Computed values

Crystal, Symmetry, Functional, Remark, Alloy formation enthalpy from the Cm parent compounds HfNbSe2Te2 and HfNbS2Te2 [meV atom⁻¹]
HfNbSeSTe2, P1, MACE-MPA-0 (machine-learned potential), doubtful: it includes the strain energy of another functional's geometry, 0.393